DFT results

At the r²SCAN level, La6PdGa3 (Pnnm) shows a computed band gap of 0.0 eV.
According to HSE06, YTa3O9 (Pnma) has a computed band gap of 4.3 eV.
According to HSE06, CsPtNpS3 (Cmcm) has a computed band gap of 0.0 eV.
According to r²SCAN, La4PdO7 (C2/m) has a computed band gap of 0.7 eV.